Simulation summary

Formula  Symmetry  Theory  Remark  Formation energy [eV per atom]
Na2Pt2P2S7O  Cm  HSE06  doubtful: it includes the strain energy of another functional's geometry  -0.80
CaMgPd2O6  Amm2, orthorhombic  GGA-PBEsol  -  -1.45
NiZnTe  F-43m, cubic  r2SCAN+rVV10  -  -0.20
ordered Cd0.5Hg0.25Zn0.25Te  Pmm2, orthorhombic  N12  -  -0.32
Al6P2AsSb3  P3m1, trigonal  HSE06  -  -0.41
BaS2O6  R3, rhombohedral  optPBE-vdW  -  -1.87
K2ZnGeCl6  R3, rhombohedral  HSE06  -  -1.46
ordered Ta0.75Nb0.25Cr2  P-4m2, tetragonal  r2SCAN-L  -  -0.05
In5Sn  Cmmm, orthorhombic  HSE06  -  0.02
Ta2TiAl9  Fmmm, orthorhombic  r²SCAN  -  -0.40
Zr3Ti3MnCo2Pd3  Cmm2, orthorhombic  GGA-PBEsol  doubtful: it relaxed to a cell whose proportions differ from the given one's by over 8%  -0.47
CuAl6  C2/m  HSE06  -  -0.03
Ta3TiV2Cu2  Pmm2, orthorhombic  r2SCAN+D3(BJ)  -  0.09
SnPtS3Te  P3m1, trigonal  HSE06  doubtful: it includes the strain energy of another functional's geometry  -0.25
TaHfMoP3  R3, rhombohedral  HSE06  doubtful: it includes the strain energy of another functional's geometry  -1.04
VNbC2  I4_1/amd, tetragonal  r²SCAN  -  -0.57
Nb4Rh  R-3m, rhombohedral  GGA-PBEsol  -  -0.16
ZnAsS3  C2/m  HSE06+D3(BJ)  -  -0.41
CaZn4  I4/mmm  r²SCAN  -  -0.24
TaHfWMo  F-43m, cubic  PET-OMat-S (machine-learned potential)  -  -0.02
TlNaCdO2  C2/m, monoclinic  HSE06  -  -0.88
Nb2VAu2  I4/mmm, tetragonal  r2SCAN-L  -  -0.10
ordered Mg0.5Zn0.5SiSbP  C2, monoclinic  r²SCAN  -  -0.19
Ga5SbAs4  I-4m2  AM05  -  -0.27
AgCuTlInSe4  I-4, tetragonal  BEEF-vdW  -  -0.31
Cd3Pt4Al  I4/mmm, tetragonal  r2SCAN+SOC  doubtful: it includes the strain energy of another functional's geometry  -0.50
chromium diphosphide  P-6m2, hexagonal  MS2  -  -0.22
Ti2ZrC3  Immm, orthorhombic  HSE06  -  -0.94
Rh2Al3  P-3m1  r2SCAN+rVV10  -  -0.86
Zr2Sb2S  I4/mmm, tetragonal  rSCAN  -  -0.65
PbNbO3  Pm-3m, cubic  HSE06  -  -1.96
ordered Mg0.25Hg0.75Se0.25Te0.75  Amm2, orthorhombic  WC  doubtful: it includes the strain energy of another functional's geometry  -0.33